First-principles data

compound; symmetry; system; functional; remark; formation energy [eV per atom]
CdN4H8Cl2; C2/m; -; DFT-PBEsol; -; -0.45
Ba2MgF6; I4/mmm; -; DFT-PBEsol; -; -3.74
CuMn2Hf; P4/mmm; -; RPA@PBEsol; doubtful: it includes the strain energy of another functional's geometry; 0.10
Zn4Hg3Te7; R3m; R3m ordering, 29% unlike pairs; DFT-PBEsol; -; -0.27